DFT results

Compound & Theory & Shortest distance to an Ni atom at the transition state of the lowest-barrier hop [Å] & Δz from the clean surface's topmost atom, at the saddle point of the hop with the lowest activation energy [Å] & Bader charge at the transition state of the lowest-barrier hop [e] & Unsigned Hirshfeld spin moment of the adatom in the transition state for the easiest hop [μ_B] \\
\hline
one adsorbed Cl atom on an Ni(100) substrate & RPBE & 2.25 & 1.94 & -0.51 & 0.06 \\